{"compound": "tetragonal ZrNi5Si", "space_group": "P4/mmm", "method": "r2SCAN", "unscreened plasma energy of free electrons [eV]": 2.74, "least unscreened plasma energy over polarisations [eV]": 2.55, "lowest plasmon [eV]": 16.71, "plasmonic quality −ε1/ε2 at 633 nm": 0.04, "sunlight absorbed by an opaque piece [%]": 40, "daylight through a 10 nm film [%]": 14}
{"compound": "rhombohedral Sc3In3TiS8", "space_group": "R-3m", "method": "r2SCAN", "interband ε2 (3 eV)": 9.1, "interband ε2 (5 eV)": 11}
{"compound": "MnPdAuIn", "space_group": "F-43m", "method": "r2SCAN", "shear modulus [GPa]": 25.5, "Young's modulus [GPa]": 71.8, "Poisson ratio": 0.41, "density [g/cm³]": 11.5, "hydrostatic bulk modulus [GPa]": 127, "universal anisotropy index": 12}
{"compound": "tetragonal Sc4ZrRh", "space_group": "P4/mmm", "method": "r2SCAN", "plasma frequency [eV]": 2.97, "rms Fermi velocity [×10⁵ m/s]": 2.69, "resistivity times mean free path [×10⁻¹⁶ Ω m²]": 16.3, "lowest plasma frequency [eV]": 0.64, "highest plasma frequency [eV]": 3.60, "resistivity times mean free path along best axis [×10⁻¹⁶ Ω m²]": 11.2}
{"compound": "orthorhombic C8H12S2", "space_group": "Cmce", "method": "r2SCAN+rVV10", "calculated band gap [eV]": 3.35}
{"compound": "hexagonal Cr3Fe3GeAs2", "space_group": "P-62m", "method": "r2SCAN", "elastic constant (C11) [GPa]": 174, "elastic constant (C12) [GPa]": 48.0, "elastic constant (C13) [GPa]": 43.8, "elastic constant (C33) [GPa]": 182, "elastic constant (C44) [GPa]": 56.4}
{"compound": "orthorhombic Zn2SiO5", "space_group": "Imm2", "method": "r2SCAN", "distance to the next valence band [eV]": 0.86}
{"compound": "CaBiRh2O6", "space_group": "R3", "method": "r2SCAN", "field gradient Vzz (Ca) [×10²¹ V/m²]": 3.17, "field gradient's asymmetry (Ca)": 0.00, "quadrupole coupling size (Ca) [MHz]": 3.13, "highest NQR line (Ca) [MHz]": 0.671, "field gradient Vzz (Bi) [×10²¹ V/m²]": 4.89, "field gradient's asymmetry (Bi)": 0.00}
{"compound": "cubic TiFePtAl", "space_group": "F-43m", "method": "r2SCAN", "reflectance (450 nm) [%]": 54, "reflectance (550 nm) [%]": 47, "reflectance (633 nm) [%]": 49, "reflectance (650 nm) [%]": 49}
{"compound": "Ti4PdC2", "space_group": "Cmcm", "method": "r2SCAN", "shear modulus [GPa]": 102, "Young's modulus [GPa]": 260, "Poisson ratio": 0.27, "density [g/cm³]": 5.86, "hydrostatic bulk modulus [GPa]": 192, "universal anisotropy index": 0.15}
{"compound": "SrRu2GeN", "space_group": "Cmcm", "method": "r2SCAN", "colour CIELAB (L*)": 77, "colour CIELAB (a*)": 0.00, "colour CIELAB (b*)": 0.00, "colour CIELAB (C*)": 0.00}
{"compound": "tetragonal Ba2Zn4GaSn3", "space_group": "P-4m2", "method": "r2SCAN", "unscreened plasma energy of free electrons [eV]": 3.83, "least unscreened plasma energy over polarisations [eV]": 2.03, "lowest plasmon [eV]": 11.32, "sunlight absorbed by an opaque piece [%]": 43, "daylight through a 10 nm film [%]": 19, "width of hyperbolic range [eV]": 0.00}